Computed values

DFT-PBE gives Ge2Sb2Se2TeS2 (Cm, No. 8) a Te–neighbour distance averaged over the 5 closest atoms of 3.005 Å and a S–neighbour distance averaged over the 5 closest atoms of 2.903 Å.